MnZnS2 (No. 156), Ag_Mn, 1 in 9 | DFT (LDA) (remark: not the ground state) | total spin moment ms of the cell 39 μB | maximum local spin moment 4.362 μB
β-Sn3N4 (No. 176), C_N (site 2 of 2), 1 in 16 | revPBE+D3(BJ) | total spin moment ms of the cell 1 μB | maximum local spin moment 0.854 μB
CdZnSSe (No. 160), v_Cd^0, 28-atom cell | DFT (PBE) (remark: doubtful: the moment doesn't fit the electron count, so bands are partly filled on this k-mesh) | total spin moment ms of the cell 0.605 μB | maximum local spin moment 0.186 μB
Al3As2Sb (No. 119), v_As^0, 30-atom cell | DFT (LDA) (remark: doubtful: the moment doesn't fit the electron count, so bands are partly filled on this k-mesh) | total spin moment ms of the cell 0.886 μB | maximum local spin moment 0.144 μB